First-principles data

crystal & symmetry & system & functional & remark & result \\
\hline
CrMo₃C₂N₂ & P3̄m1, trigonal & - & DFT-LDA & doubtful & density of electronic states g(E) within roughly 0.2 eV on either side of the Fermi level 0.395 states/eV per atom \\
Ni2GeSi & Pmc21 & (010) surface, 16.9 Å film & revPBE & - & density of electronic states g(E) within roughly 0.2 eV on either side of the Fermi level 0.431 states/eV per atom \\
Pt2Mo-type VNi₂ & - & - & DFT (r2SCAN) & - & density of electronic states g(E) within roughly 0.2 eV on either side of the Fermi level 0.813 states/eV per atom; Fermi velocity averaged over the Fermi surface 3.651 10⁵ m/s \\
ZrTa₅C₆ & C2/m, monoclinic & (100) facet, 14.4 Å film & DFT (r2SCAN) & - & density of electronic states g(E) within roughly 0.2 eV on either side of the Fermi level 0.352 states/eV per atom \\
orthorhombic TiNiSi & Pnma, orthorhombic & (001) facet, 14.1 Å film & DFT (PBE) & - & density of electronic states g(E) within roughly 0.2 eV on either side of the Fermi level 0.702 states/eV per atom \\
Sn₂SiC & R3m, rhombohedral & (112̄0) facet, 7.7 Å film & DFT-LDA & - & density of electronic states g(E) within roughly 0.2 eV on either side of the Fermi level 0.330 states/eV per atom \\
ε-TiO & - & (101̄0) facet, 7.3 Å film & DFT (PBE) & - & density of electronic states g(E) within roughly 0.2 eV on either side of the Fermi level 0.744 states/eV per atom \\
GaTa₄Se₈ & F4̄3m, cubic & (001) facet, 5.2 Å film & r2SCAN+rVV10 & - & density of electronic states g(E) within roughly 0.2 eV on either side of the Fermi level 0.606 states/eV per atom \\
face-centered cubic Au & - & (001) facet, 10.2 Å film & DFT-LDA & - & density of electronic states g(E) within roughly 0.2 eV on either side of the Fermi level 0.269 states/eV per atom \\
WTiC₂ & R3̄m, rhombohedral & (112̄0) facet, 9.1 Å film & DFT (r2SCAN) & - & density of electronic states g(E) within roughly 0.2 eV on either side of the Fermi level 0.327 states/eV per atom \\
B20 NiSi & P2₁3, cubic & - & AM05 & - & density of electronic states g(E) within roughly 0.2 eV on either side of the Fermi level 0.327 states/eV per atom \\
MoPt & Pmma, orthorhombic & (001) facet, 4.9 Å film & DFT (PBEsol) & - & density of electronic states g(E) within roughly 0.2 eV on either side of the Fermi level 0.914 states/eV per atom \\
Sn₂Si₃CGe₄ & Imm2, orthorhombic & (010) facet, 7.9 Å film & DFT (r2SCAN) & - & density of electronic states g(E) within roughly 0.2 eV on either side of the Fermi level 0.345 states/eV per atom \\
LaFeSi & P4/nmm, tetragonal & (100) facet, 8.1 Å film & DFT (PBEsol) & doubtful & density of electronic states g(E) within roughly 0.2 eV on either side of the Fermi level 1.206 states/eV per atom \\
Y₂GaSn₂As & Amm2, orthorhombic & - & DFT (PBE) & - & density of electronic states g(E) within roughly 0.2 eV on either side of the Fermi level 0.419 states/eV per atom \\
AlSb & - & thin (110)-oriented layer, about 8 Å thick, with Bi for the outermost Sb & revPBE & - & density of electronic states g(E) within roughly 0.2 eV on either side of the Fermi level 0.348 states/eV per atom \\
ordered W₀.₅Mo₀.₅ & Cmme, orthorhombic & (110) facet, 9.0 Å film & DFT (PBEsol) & - & density of electronic states g(E) within roughly 0.2 eV on either side of the Fermi level 0.820 states/eV per atom \\
CrB-type NiB & - & (001) facet, 5.9 Å film & DFT (PBEsol) & - & density of electronic states g(E) within roughly 0.2 eV on either side of the Fermi level 0.329 states/eV per atom \\
C54-TiSi₂ & - & (001) facet, 12.8 Å film & DFT (PBE) & - & density of electronic states g(E) within roughly 0.2 eV on either side of the Fermi level 0.579 states/eV per atom \\
ZrTi2N3 & Immm & (001) surface, 4.6 Å film & DFT (r2SCAN) & - & density of electronic states g(E) within roughly 0.2 eV on either side of the Fermi level 0.494 states/eV per atom \\
Ti₃MoN₂ & Imm2, orthorhombic & (010) facet, 4.1 Å film & DFT (PBEsol) & - & density of electronic states g(E) within roughly 0.2 eV on either side of the Fermi level 0.974 states/eV per atom \\
FeCo & - & thin (110)-oriented layer, about 8 Å thick, with Mo for the outermost Co & DFT (PBE) & - & density of electronic states g(E) within roughly 0.2 eV on either side of the Fermi level 1.244 states/eV per atom; DOS spin polarization near EF -25.90 %; largest on-site spin moment 2.435 μB \\
TlIn & Imma, orthorhombic & (110) facet, 11.3 Å film & PW91 & doubtful & density of electronic states g(E) within roughly 0.2 eV on either side of the Fermi level 0.537 states/eV per atom \\
NbV & Cmmm, orthorhombic & (010) facet, 13.9 Å film & DFT (PBEsol) & - & density of electronic states g(E) within roughly 0.2 eV on either side of the Fermi level 1.425 states/eV per atom \\
MgYAg & P-62m & - & r2SCAN+SOC & - & density of electronic states g(E) within roughly 0.2 eV on either side of the Fermi level 0.807 states/eV per atom \\
HgCd & R-3m & (11-20) surface, 3.5 Å film & DFT (PBEsol) & - & density of electronic states g(E) within roughly 0.2 eV on either side of the Fermi level 0.454 states/eV per atom \\
TaGa₂Al & I4̄m2, tetragonal & (100) facet, 5.7 Å film & DFT (PBE) & - & density of electronic states g(E) within roughly 0.2 eV on either side of the Fermi level 0.710 states/eV per atom \\
Ti₂HfCN₂ & Imm2, orthorhombic & (010) facet, 8.7 Å film & DFT (PBEsol) & - & density of electronic states g(E) within roughly 0.2 eV on either side of the Fermi level 0.284 states/eV per atom \\
AuSn & - & thin (101̄0)-oriented layer, about 12 Å thick & DFT (PBE) & - & density of electronic states g(E) within roughly 0.2 eV on either side of the Fermi level 0.524 states/eV per atom \\
B2 FeRh & Pm-3m & (110) surface, 4.2 Å film & DFT (PBEsol) & - & density of electronic states g(E) within roughly 0.2 eV on either side of the Fermi level 0.851 states/eV per atom; DOS spin polarization near EF -40.62 %; largest on-site spin moment 3.163 μB \\
TiVSi4 & F222 & (110) surface, 4.0 Å film & AM05 & - & density of electronic states g(E) within roughly 0.2 eV on either side of the Fermi level 0.673 states/eV per atom \\
D019 Mg₀.₂₅Cd₀.₇₅ & P6₃/mmc, hexagonal & (0001) facet, 5.1 Å film & DFT (PBE) & doubtful & density of electronic states g(E) within roughly 0.2 eV on either side of the Fermi level 0.435 states/eV per atom \\